DFT results

[r2SCAN] Y3MgAu2 (P4/mmm, No. 123), 197Au Mössbauer spectrum: quadrupole splitting (Au) = -0.61 mm/s, field gradient Vzz (Au) = -5.77 ×10²¹ V/m², field gradient's asymmetry (Au) = 0.00
[r2SCAN with HSE06 band edges] CuNb13O33 (C2/m, No. 12), substitutional titanium on the niobium site (Ti_Nb), Wyckoff position 4i (0.29, 0, 0.87), at the chemical potential limit that most favours the defect (remark: further charges may be stable; By its imaginary polar vibration the perfect crystal would distort at 0 K, and these numbers are for the undistorted form): formation energy with Fermi level at valence band top (charge -1) = 1.42 eV
[r2SCAN+rVV10] SrPtAuBi2 (P21/m): field gradient Vzz (Au) = -5.35 ×10²¹ V/m², field gradient's asymmetry (Au) = 0.71, quadrupole coupling size (Au) = 70.8 MHz, highest NQR line (Au) = 38.2 MHz
[r2SCAN+rVV10] CHN5O3 (Cc): rms displacement along one axis at 0 K (C) = 0.061 Å, rms displacement along one axis at 0 K (H) = 0.131 Å, rms displacement along one axis at 0 K (N) = 0.063 Å, rms displacement along one axis at 0 K (O) = 0.075 Å